(100) LaRu2SiAs surface [#107], 12.6 Å slab by r2SCAN+SOC -> DOS within ~0.2 eV of E_F 0.439 states/eV per atom
BaIn4Sb2 [C2/m], (010) surface, 12.7 Å film by mTASK -> DOS within ~0.2 eV of E_F 0.304 states/eV per atom
(110) Pd8Au2Te surface [#12], 7.8 Å slab by r2SCAN -> DOS within ~0.2 eV of E_F 0.811 states/eV per atom
(010) Ag2GeSbS4 surface [#31], 12.0 Å slab by LDA -> DOS within ~0.2 eV of E_F 0.149 states/eV per atom
Sr3RhN3 [P63/m], (0001) surface, 13.1 Å film by r2SCAN -> DOS within ~0.2 eV of E_F 0.818 states/eV per atom
(110) Sr2AgGa surface [#123], 13.5 Å slab by HSE06 (remark: doubtful) -> DOS within ~0.2 eV of E_F 0.591 states/eV per atom
(0001) Au3Cu3Ga surface [#176], 9.0 Å slab by vdW-DF3-opt1 -> DOS within ~0.2 eV of E_F 0.291 states/eV per atom
(100) Mo3CrC4 surface [#44], 4.3 Å slab by HLE17 -> DOS within ~0.2 eV of E_F 0.626 states/eV per atom